Simulation summary

- Ru5NiAl6 (P4/mmm, No. 123), Mo_Ru defect (site 2 of 3), 1 in 20: GGA-PBEsol density of states within about 0.4 eV of the Fermi level 0.615 states/eV per atom
- CaLa2In9 (P4/mmm, No. 123), neutral V_In defect (site 4 of 4), 24-atom cell: r²SCAN density of states within about 0.4 eV of the Fermi level 0.500 states/eV per atom
- Hf3ZrMn2 (P4/mmm, No. 123), neutral V_Zr defect, 24-atom cell: r²SCAN density of states within about 0.4 eV of the Fermi level 1.181 states/eV per atom, spin polarisation near the Fermi level -33.46 %, largest spin moment on one atom 2.861 μB
- Mg8LaZn4 (I4/mmm, No. 139), Al_Zn defect (site 1 of 2), 1 in 16: GGA-PBEsol (remark: doubtful) density of states within about 0.4 eV of the Fermi level 0.343 states/eV per atom